Calculated properties

orthorhombic WMo2Ge4Si2 [Fmm2] | DFT (r2SCAN) | density of states within about 0.2 eV of the Fermi energy 0.110 states/eV per atom
hexagonal LuPtSn [P-62m], (10-10)-oriented surface, 12.8 Å thick layer | hybrid DFT (HSE06) | density of states within about 0.2 eV of the Fermi energy 0.422 states/eV per atom
rhombohedral CrZrCN [R3m] | DFT-PBEsol (remark: not the ground state) | density of states within about 0.2 eV of the Fermi energy 0.599 states/eV per atom | ⟨vF⟩ 2.946 10⁵ m/s | near-EF spin polarization 52.41 % | G_VRH 159.2 GPa | polycrystalline Young's modulus (Hill) 389.4 GPa | second-order elastic constant C11 443.1 GPa
monoclinic Ba2Sr6Ca [C2/m], (100)-oriented surface, 18.7 Å thick layer | DFT (r2SCAN) | density of states within about 0.2 eV of the Fermi energy 1.448 states/eV per atom
tetragonal Y3PSb2 [I4/mmm] | DFT-PBEsol | density of states within about 0.2 eV of the Fermi energy 0.143 states/eV per atom | G_VRH 42.49 GPa | polycrystalline Young's modulus (Hill) 106.3 GPa | second-order elastic constant C11 123.4 GPa | second-order elastic constant C12 67.01 GPa | second-order elastic constant C13 20.92 GPa
Nb3W4 [R-3m], (0001) surface, 12.9 Å film | mBEEF | density of states within about 0.2 eV of the Fermi energy 0.713 states/eV per atom
trigonal V3CrAl2C2 [P3m1], (11-20)-oriented surface, 7.2 Å thick layer | hybrid DFT (HSE06) | density of states within about 0.2 eV of the Fermi energy 0.272 states/eV per atom
Ti3Mo2Zn, (101) thin film, ≈9-Å-thick layer, film plane {310} in the underlying cubic frame, outermost Ti exchanged for V | hybrid DFT (HSE06) | density of states within about 0.2 eV of the Fermi energy 0.671 states/eV per atom